Within DFT-PBEsol, As2 Cu1 K4 Rb1 (R-3m) is found to have an electron effective mass m* of 0.20 m0.
Within r²SCAN+D3(BJ), C11H24Cl6Ga2Te2 (P-1) (remark: doubtful: the cell isn't fully relaxed) is found to have an electron effective mass m* of 2.24 m0.
beta-tridymite SiO2 was studied in mTASK, where its electron effective mass m* equals 0.58 m0. As measured, SiO2 (amorphous) has an electron mass of 0.5 m_e (film, tunnelling effective mass, thermally grown thin oxide, Fowler-Nordheim tunnelling).
Within optB88-vdW, C26H8Br2F14N2O4 (P-1) (remark: doubtful) is found to have an electron effective mass m* of 1.86 m0.
Within DFT-r2SCAN, Ca1 O5 Sr1 Te1 (P1) is found to have an electron effective mass m* of 0.58 m0.
Within SCAN, MgTiIrGa (F-43m) (remark: doubtful) is found to have an electron effective mass m* of 1.33 m0.
Within DFT-r2SCAN, CH3N3O2Se (P-1) (remark: doubtful) is found to have an electron effective mass m* of 3.51 m0.
ZrGe3O8 (C2/m) was studied in DFT (LDA), where its electron effective mass m* equals 0.33 m0.
Within rev-vdW-DF2, WMoSSe3 (Pm) (+1.6% uniaxial strain along [010], other dimensions held) (remark: doubtful) is found to have an electron effective mass m* of 0.71 m0.
Within r²SCAN+D3(BJ), Kr (P63/mmc) (at 8 GPa) is found to have an electron effective mass m* of 0.35 m0. Experimentally, Kr (solid, Fm-3m) at ambient pressure has an electron mass of 0.5 m_e (from Wannier series of methyl iodide impurity, impurity absorption spectra).
Within r²SCAN+D3(BJ), C9H3BCl4F2N2 (P-1) (at 1.5 GPa) is found to have an electron effective mass m* of 2.43 m0.
Within DFT-HSE06, Br4 Na2 Zn1 (Cmmm) (+1% (001) biaxial strain) is found to have an electron effective mass m* of 0.38 m0.
Al4Se4BrClI2 (P1) was studied in HSE06+D3 (remark: doubtful), where its electron effective mass m* equals 0.42 m0.
K2TaSBr5 (I4mm) was studied in EV93 (remark: doubtful), where its electron effective mass m* equals 1.40 m0.
C4H8Cl2N8Zn (P21/c) (at 6 GPa) was studied in PBEsol+D3, where its electron effective mass m* equals 1.87 m0.
Within DFT-r2SCAN, Al4 As1 Ga1 N2 P4 (Cm) is found to have an electron effective mass m* of 0.42 m0.
Ag2 F5 In1 (Cmcm) (+0.5% (010) biaxial strain) was studied in DFT-r2SCAN, where its electron effective mass m* equals 0.51 m0.
Within DFT (LDA), Br1 Cl1 I1 Y1 (P-1) (under uniaxial strain of +1% in the [010] direction, other dimensions fixed) is found to have an electron effective mass m* of 1.29 m0.
alpha-Mg2C3 (at 12 GPa) was studied in DFT-HSE06, where its electron effective mass m* equals 0.43 m0.
Within TASK, Rb2LiRhF6 (Fm-3m) is found to have an electron effective mass m* of 4.12 m0.
Within MN15-L, Ba2SrS3 (P-3m1) is found to have an electron effective mass m* of 0.45 m0.
Ag1 Ba1 Lu1 S3 (Cmcm) was studied in DFT-r2SCAN, where its electron effective mass m* equals 0.64 m0.
Within DFT-HSE06, CO2 (C2221) is found to have an electron effective mass m* of 1.54 m0.
Within DFT-r2SCAN, Mg7S5Se2 (R-3m) (-0.8% biaxial strain in the (0001) plane) is found to have an electron effective mass m* of 0.34 m0.